bare (0001) surface of α-Al₂O₃, surface Al atom (bonded to 3 O, and to C of the adsorbate; 0.7 Å above the adsorbate-free surface's top heavy atom) beside reacted SiMe3F (split into C2H6FSi (on Al and O) and CH3 (on Al)), θ = 0.73 nm⁻² / HSE06 ΔSCF on r2SCAN+rVV10 geometries (remark: its lab check passed, but had no case like this; its calibration, in a metal, may not carry over; other products may be lower) / core-level Al 2p3/2 binding energy (from the vacuum level of the adsorbate-free surface, calibrated to one measured line): 77.98 eV